| compound | symmetry | system | method | result |
|---|---|---|---|---|
| TiTaMoMn | P4mm | - | r2SCAN | calculated band gap 0.00 eV |
| Sr2UNpO6 | P21/c | - | r2SCAN+U | site moments (U) 1.66 μB; site moments (Np) 2.62 μB |
| LaCoIn | C2/m | - | r2SCAN | Neel temperature 77 K; mean field temperature 207 K; Curie Weiss temperature 159 K; magnon bandwidth 434 meV; fastest magnon speed 17 km/s; slowest magnon speed 13 km/s |
| C6H4Cl2MnN2 | P21/c | - | r2SCAN+rVV10 | Curie Weiss temperature -23 K |
| ZrPd12In3 | P4/mmm | - | r2SCAN | mean interband ε2 from 800 to 2500 nm 34 |
| ZrPo | P63/mmc | - | r2SCAN | reflectance (450 nm) 44 %; reflectance (550 nm) 52 %; reflectance (633 nm) 52 %; reflectance (650 nm) 52 % |
| hexagonal-diamond Ge | P63/mmc | - | r2SCAN | electrons per atom (filled shells, Ge 4s) 1.3; band centre from the valence band top (filled shells, Ge 4s) -9.53 eV; electrons per atom (filled shells, Ge 4p) 2.7; band centre from the valence band top (filled shells, Ge 4p) -3.99 eV |
| BaCoIO6 | P312 | - | r2SCAN | volume 14.3 Å³/atom |
| RhIrZn6 | Pmm2 | - | r2SCAN | formation energy -0.31 eV/atom |
| Ca3AuSn2 | P4/mmm | - | r2SCAN | interband ε2 (3 eV) 7.7; interband ε2 (5 eV) 5.5 |
| Co2Ir6Ga | P42/mnm | - | r2SCAN | magnetisation 0.47 T; spin polarisation at Fermi level 3 % |
| Na2PbHgBr6 | R3 | - | r2SCAN+rVV10 shifted to the HSE06 gap | onset of direct absorption at 1 per μm 3.11 eV; calculated onset above band gap 0.40 eV; onset of direct absorption at 10 per μm 3.11 eV; direct absorption at 589 nm 0.00 per μm; efficiency of an ideal solar cell 0.5 μm thick by direct absorption 2.8 % |
| Tl3Cr2NpSe6 | C2/m | - | r2SCAN+rVV10 | electrons per atom (filled shells, Tl 6s) 1.8; band centre from the Fermi level (filled shells, Tl 6s) -5.48 eV; electrons per atom (filled shells, Tl 6p) 1.0; electrons per atom (filled shells, Cr 3d) 4.7; band centre from the Fermi level (filled shells, Cr 3d) -2.65 eV; electrons per atom (filled shells, Np 6d) 2.1 |
| CrPd14In | P4/mmm | - | r2SCAN | site moments (Cr) 3.35 μB |
| Ru2Rh3 | C2/m | 99Ru Mössbauer spectrum | r2SCAN | isomer shift against Ru metal (Ru) -0.04 mm/s; quadrupole coupling (Ru) -0.10 mm/s; field gradient Vzz (Ru) -1.31 ×10²¹ V/m²; field gradient's asymmetry (Ru) 0.33 |
| NiCu4Zn4 | I4/mmm | - | r2SCAN | states at the Fermi level per eV per atom of its element (Ni 3d) 0.67; states at the Fermi level per eV per atom of its element (Cu 3d) 0.094; states at the Fermi level per eV per atom of its element (Zn 3d) 0.008 |
| Pb3Cu3(PO4)4 | C2/c | - | r2SCAN | effective density of valence states at 300 K 4.2e+20 per cm³; distance to the next valence band of its spin 0.00 eV; distance to the valence top of the other spin 0.37 eV |
| V3AlC | Cmcm | - | r2SCAN | log moment slope with log volume 10.1; hydrostatic bulk modulus 172 GPa |
| SrGa2Ge | Pnma | - | r2SCAN | nearest neighbours (Ga–Ga) 2.54 Å; nearest neighbours (Ga–Ge) 2.60 Å; nearest neighbours (Sr–Ga) 3.20 Å |
| HfZr3Sn2N2 | P3m1 | - | r2SCAN | states at Fermi level with spin-orbit coupling 0.41 per eV per atom |
| La6ZnSi2 | Immm | - | r2SCAN | width of hyperbolic range 0.00 eV; mean interband ε2 from 800 to 2500 nm 42 |
| Nb3Pt4Ga2 | C2/m | - | r2SCAN | volume 15.7 Å³/atom |
| TlScMo2O8 | P-3m1 | - | r2SCAN | field gradient Vzz (Tl) -10.6 ×10²¹ V/m²; field gradient's asymmetry (Tl) 0.00; field gradient Vzz (Sc) -0.89 ×10²¹ V/m²; field gradient's asymmetry (Sc) 0.00; quadrupole coupling size (Sc) 4.72 MHz; highest NQR line (Sc) 1.01 MHz |
| Hf3TiRu4 | Pmmm | - | r2SCAN | nearest neighbours (Ti–Ru) 2.71 Å; nearest neighbours (Hf–Ru) 2.73 Å |